We ran rev-vdW-DF2 on HI on Ir(111) (remark: some starts fell apart, so it may be short-lived) and found that its shortest bond from adsorbate I to surface Ir is 2.67 Å and its I-H bond length within the adsorbate is 1.66 Å.